Simulation summary

r2SCAN meta-GGA gives an O atom (bonded to 3 In and 1 Zn; 2.53 Å from the defect) at an O vacancy holding two H (charge 0; as two H on metals; the missing O was bonded to 2 In and 1 Ga; nearest metals Ga at 1.8 Å, In at 2.3 Å, Zn at 2.8 Å, In at 2.9 Å and Zn at 3.5 Å) in a-InGaZnO<sub>4</sub> model prepared by cooling at 270 K/ps (remark: not checked against measurements; a learned potential made the glass; includes a lasting rearrangement of the glass; with the core hole its sign may differ) an initial-state O 1s binding-energy shift (relative to its element's mean in the defect-free film) of 0.14 eV and an initial-state O 1s binding-energy shift (relative to the same atom without the defect) of -0.29 eV.

HSE06 hybrid DFT predicts that an O vacancy near the interface of amorphous Al2O3 on amorphous In3GaZn2O8 (1.3 Å into the amorphous Al2O3 from interface 1, total charge +1, reaction: H in the O vacancy → the vacancy + H on a nearby anion) (remark: one path at one site in one model; an end point may not be fully relaxed; the reactants have a lower arrangement; not checked against measurements) has a forward barrier of 1.43 eV and a reaction energy (final less initial state) of 0.30 eV.

LAK on r2SCAN geometries gives an O atom (bonded to 1 Ga and 2 Zn; 3.23 Å from the defect) at an O vacancy (charge 0; the missing O was bonded to 4 Zn; nearest metals Zn at 1.5 Å, Zn at 1.5 Å, Zn at 1.8 Å, Ga at 2.9 Å and Zn at 3.0 Å) in amorphous Ga-Zn-O with Ga:Zn = 1:2 (remark: such values missed their lab check; a learned potential made the glass) a quadrupole coupling C_Q of ¹⁷O of 5.70 MHz.

r2SCAN meta-GGA predicts that an In atom (bonded to 6 O; 3.00 Å from the defect) at an O vacancy holding one H (charge -1; as H on metal; the missing O was bonded to 3 In; nearest metals In at 1.5 Å, In at 2.1 Å, In at 2.4 Å, Zn at 2.4 Å and In at 3.6 Å) in amorphous In-Zn-O with In:Zn = 2:1 (remark: such values missed their lab check, which had only other elements; a learned potential made the glass; it may ionize in a larger cell; metals trap two of the electrons, and in HSE06 such forms are almost never as stable as charge +1; includes a lasting rearrangement of the glass) has a quadrupole coupling C_Q of ¹¹⁵In of -206 MHz and a field-gradient asymmetry η of 0.71.